MS-B86bl predicts that neutral xenon at an interstitial site in MgCdSeTe [Cc] (32-atom cell, μ_i = μ_i(pure element)) (remark: doubtful: it includes the strain energy of another functional's geometry) has a defect formation energy of 3.69 eV.

HSE06 gives a neutral vacancy on the gallium sublattice (site 2 of 3) in Co6Ga5Al [Cmmm] (36-atom cell, μ_i = μ_i(pure element)) (remark: doubtful: it includes the strain energy of another functional's geometry) a defect formation energy of 1.51 eV.

PBEsol gives a neutral vacancy on the gallium sublattice (site 1 of 3) in Y4PtGa3 [P1] (32-atom cell, μ_i = μ_i(pure element)) a defect formation energy of 2.20 eV.

r²SCAN gives a neutral vacancy on the lead sublattice (next to 2 S, 3 Se and 1 Te) in Pb6S2Se3Te [P-1] (36-atom cell, μ_i = μ_i(pure element)) a defect formation energy of 2.35 eV.

r2SCAN+D3(BJ) predicts that a neutral vacancy on the oxygen sublattice (next to 1 Nb and 2 Zr) in ZrNbNO3 [P21] (24-atom cell, μ_i = μ_i(pure element)) (remark: doubtful: it includes the strain energy of another functional's geometry) has a defect formation energy of 5.79 eV.

HSE06 gives a neutral potassium-on-sodium antisite in KNaS [P4/nmm] (24-atom cell, μ_i = μ_i(pure element)) (remark: doubtful: it includes the strain energy of another functional's geometry) a defect formation energy of 0.64 eV.

r2SCAN+D4 predicts that a neutral silver-on-calcium antisite in CaAg2 [Imma] (24-site supercell, μ_Ag at the Ag-rich limit) has a defect formation energy of 0.91 eV.

MACE-MPA-0 (machine-learned potential) gives a neutral vacancy on the zirconium sublattice (site 3 of 3) in Zr3SeTe5 [P3m1] (36-atom cell, μ_i = μ_i(pure element)) (remark: doubtful: it includes the strain energy of another functional's geometry) a defect formation energy of 4.77 eV.

LDA gives a neutral O vacancy (site 4 of 4) in Sc2TaNbO8 [P2] (24-atom cell, from the pure elements) (remark: doubtful: it includes the strain energy of another functional's geometry) a defect formation energy of 7.53 eV.

r²SCAN gives a neutral vacancy on the nitrogen sublattice (next to 6 Zr) in Zr4Ti3N7 [P-1] (28-atom cell, μ_i = μ_i(pure element)) a defect formation energy of 3.61 eV.

r²SCAN gives a neutral Au vacancy in Li2AuGe [F-43m] (32-atom cell, from the pure elements) a defect formation energy of 1.89 eV.

SCAN+rVV10 predicts that a neutral vacancy on the tellurium sublattice in SrAg2Te2 [I4/mmm] (25-atom cell, μ_i = μ_i(pure element)) has a defect formation energy of 1.93 eV.

PBEsol predicts that a neutral niobium-on-aluminum antisite (next to 2 Al, 4 Cu, 3 Nb and 3 Ta) in TaNbCu2Al2 [Amm2] (36-atom cell, μ_i = μ_i(pure element)) has a defect formation energy of 1.56 eV.

r²SCAN gives a neutral K interstitial in Rb2K2OBr2 [I4/mmm] (35-atom cell, from the pure elements) (remark: doubtful) a defect formation energy of 1.63 eV.

SevenNet-0 (machine-learned potential) predicts that a neutral Sn interstitial in Sn8Ge7Si [P3m1] (48-atom cell, from the pure elements) has a defect formation energy of 0.62 eV.

r²SCAN gives neutral oxygen at an interstitial site in In3Ga2AlSb6 [P2] (24-atom cell, μ_i = μ_i(pure element)) a defect formation energy of -2.21 eV.